[DFT-PBEsol] tetragonal YGa2AlAs4 (I-42m) (remark: doubtful): hole mass (harmonic mean over directions) = 1.661 m_e
[MS-PBEl] tetragonal Mg2SnSe4 (I-42m): volume = 30 Å³ per atom
[hybrid DFT (HSE06)] orthorhombic LaYCo (Immm): shear modulus (Hill average) = 18.30 GPa, Young's modulus (Hill average) = 48.04 GPa, Poisson's ratio (Hill average) = 0.312, longitudinal speed of sound in a polycrystal = 3.324 km/s, transverse speed of sound in a polycrystal = 1.737 km/s, elastic Debye temperature = 194.9 K
[r²SCAN+D3(BJ)] Bi4Te3S3 (Pmn21), +1.5% shear strain between [010] and [100]: energy relative to the unstrained cell = 0.035 meV/atom, shear stress = 0.025 GPa
[DFT (r2SCAN)] tetragonal CrFe2ScN (P4/mmm), in the MoFe2ScN lattice: magnetic moment = 0.5 μB per atom
[r²SCAN-L] MoW2H3 (Cmcm): formation energy = 0.1 eV per atom
[PET-OMat-S (machine-learned potential)] tetragonal AgCuZnPbSe4 (I-4): bulk modulus = 48 GPa
[hybrid DFT (HSE06)] cubic Hg3PbS4 (P-43m): formation energy = -0.3 eV per atom
[HSE06+D3(BJ)] triclinic SeOF2 (P1) (remark: without LO-TO splitting): highest zone-center phonon = 1042 cm⁻¹
[MACE-MPA-0 (machine-learned potential)] monoclinic Y2Ge2O7 (P21/m): formation energy = -2.7 eV per atom
[WC] hexagonal Mg3CuGa2Al3 (P-62m): calculated band gap = 0.0 eV
[r²SCAN+D3(BJ)] rhombohedral Sn3SSe5 (R3), [1-100]–[11-20] shear strain: +2.4% (remark: without LO-TO splitting): highest zone-center phonon = 293 cm⁻¹